{"formula": "La₂S₃", "sg": "#11", "xc": "GGA-PBEsol", "mean distance from S to its 4 nearest neighbours [Å]": 2.911}
{"formula": "AgGaSeS", "sg": "#25", "case": "1 + 1 superlattice", "xc": "HSE", "mean distance from S to its 4 nearest neighbours [Å]": 2.435}